Computed values

YRuB2 (Pnma), (100) surface, ending in Ru over 2 B by DFT (r2SCAN) => outward displacement of the outermost Ru atoms relative to the slab centre -0.20 Å